Crystal & Symmetry & Case & Functional & Result \\
\hline
L10 PdHg & - & - & LDA & density of states within about 0.4 eV of the Fermi level 0.273 states/eV per atom \\
TaCo$_2$Al & Fm$\bar{3}$m & Nb dopant on a Co site, 1/16 substitution & r2SCAN & density of states within about 0.4 eV of the Fermi level 0.299 states/eV per atom; spin polarisation near the Fermi level 67.44 %; net spin moment of the cell 12 μB; largest spin moment on one atom 1.223 μB \\
Cu$_4$Al & P2$_1$3 & Hg dopant on an Al site, 1/8 substitution & r2SCAN & density of states within about 0.4 eV of the Fermi level 0.292 states/eV per atom \\
YHf2Ni9 & C2/m & - & PBEsol & density of states within about 0.4 eV of the Fermi level 0.977 states/eV per atom \\